First-principles data

CuGeAsTe (P2<sub>1</sub>/c, No. 14) was studied in DFT (r2SCAN), where its density equals 5.56 g/cm³, its energy above competing phases equals 54 meV/atom, its cohesive energy equals 3.28 eV/atom and its states at Fermi level equals 0.15 per eV per atom.

YGeH (Cmcm, No. 63) was studied in vdW-DF-cx, where its density equals 5.95 g/cm³, its energy above competing phases equals -51 meV/atom and its states at Fermi level equals 0.19 per eV per atom.